DFT results

When Rb3CeP2O8 (space group P-3m1) is calculated with r²SCAN+U shifted to the HSE06 gap, the zero-frequency electronic refractive index is 1.58, the high-frequency dielectric constant is 2.51, the refractive index at a wavelength of 589 nm is 1.59, the long-wavelength Δn is 0.004, the optical birefringence at 589 nm is 0.004 and the Abbe value is 77. When C16H28CuN2O10S4 (space group P-1) is calculated with r²SCAN+rVV10 shifted to the HSE06 gap, the zero-frequency electronic refractive index is 1.78, the high-frequency dielectric constant is 3.17, the refractive index at a wavelength of 589 nm is 1.84, the long-wavelength Δn is 0.323, the optical birefringence at 589 nm is 0.407 and the lowest photon energy with direct absorption coefficient α_dir ≥ 1 μm⁻¹ is 3.28 eV. When MnPb2BaCl8 (space group P2/m) is calculated with r²SCAN+U+rVV10 shifted to the HSE06 gap, the zero-frequency electronic refractive index is 1.89, the high-frequency dielectric constant is 3.59, the refractive index at a wavelength of 589 nm is 1.94, the long-wavelength Δn is 0.051, the optical birefringence at 589 nm is 0.053 and the Abbe value is 25. We ran r²SCAN+U+rVV10 shifted to the HSE06 gap on TlMgMnCl5 (space group C2/c) and found that its zero-frequency electronic refractive index is 1.81, its high-frequency dielectric constant is 3.26, its refractive index at a wavelength of 589 nm is 1.84, its long-wavelength Δn is 0.040, its optical birefringence at 589 nm is 0.044 and its Abbe value is 34. We ran r²SCAN+rVV10 shifted to the HSE06 gap on ULiI4 (space group C2/m) and found that its zero-frequency electronic refractive index is 2.05, its high-frequency dielectric constant is 4.20, its refractive index at a wavelength of 589 nm is 2.29, its long-wavelength Δn is 0.059, its optical birefringence at 589 nm is 0.338 and its lowest photon energy with direct absorption coefficient α_dir ≥ 1 μm⁻¹ is 2.11 eV. When CrZnMg14O16 (space group Pmmm) is calculated with r²SCAN+U shifted to the HSE06 gap, the zero-frequency electronic refractive index is 1.74, the high-frequency dielectric constant is 3.04, the refractive index at a wavelength of 589 nm is 1.78, the long-wavelength Δn is 0.062, the optical birefringence at 589 nm is 0.120 and the lowest photon energy with direct absorption coefficient α_dir ≥ 1 μm⁻¹ is 2.91 eV. We ran r²SCAN shifted to the HSE06 gap on MgBa3Sb2O9 (space group P-3m1) and found that its zero-frequency electronic refractive index is 1.98, its high-frequency dielectric constant is 3.93, its refractive index at a wavelength of 589 nm is 2.04, its long-wavelength Δn is 0.015, its optical birefringence at 589 nm is 0.023 and its lowest photon energy with direct absorption coefficient α_dir ≥ 1 μm⁻¹ is 2.92 eV. When C8H5MnO3 (space group P2_1/c) is calculated with r²SCAN+rVV10 shifted to the HSE06 gap, the zero-frequency electronic refractive index is 1.83, the high-frequency dielectric constant is 3.34, the refractive index at a wavelength of 589 nm is 1.87, the long-wavelength Δn is 0.039, the optical birefringence at 589 nm is 0.048 and the Abbe value is 28.